Calculated properties

Q: What does r2SCAN+rVV10 give for the reaction O-SiH2(NEt2)* + NH2 → O-SiH2(NEtCHMe)* + NH3 (hydrogen abstraction by a radical; following O-H* + SiH2(NEt2)2 → O-SiH2(NEt2)* + HNEt2; the grafted Si is bonded to one O of the surface) on α-cristobalite SiO2(101) with 4.9 single silanols per nm² (1.63 nm² cell) (remark: not checked against measurements)?
A: The reaction energy with reactants and products at infinite separation is -0.69 eV, the reaction energy ΔE from non-interacting reactants to adsorbed products, desorption not included is -0.85 eV and the volatile by-product desorption energy is 0.16 eV.

Q: What does RPBE//rev-vdW-DF2 give for conversion of the ring species cyclo[C(CHCH3)CHCHCHCH]* to cyclo[C(CHCH2)CHCHCHCH]* with release of H* onto Ru(0001) (remark: not checked against measurements)?
A: The reaction energy at infinite separation of the adsorbed species is -0.18 eV.

Task: estimate the rev-vdW-DF2 result for SiClI2* dissociation to SiI2* + Cl* over Si-terminated TiSi(210) (lattice constants b < c < a) (remark: not checked against measurements; a bond is so stretched that an adsorbate may be little more than its pieces).
Answer: reaction energy at infinite separation of the adsorbed species -0.24 eV

Task: estimate the r2SCAN+rVV10//rev-vdW-DF2 result for the dissociation of adsorbed CH3OH into adsorbed CH2OH and H on the Ni/Si-terminated NiSi(111) surface (remark: not checked against measurements).
Answer: reaction energy at infinite separation of the adsorbed species -0.48 eV